Compound & System & Method & Remark & Relative energy (polar phase set to zero) [meV per 8-atom cell] \\
\hline
single-layer NbOCl2 with the NbOI2-type structure & at +4% strain along the metal-oxygen chain axis with the other axis held, in a form with no polar shift, on the polar form's lattice & PBEsol & not checked against measurements & 354.66 \\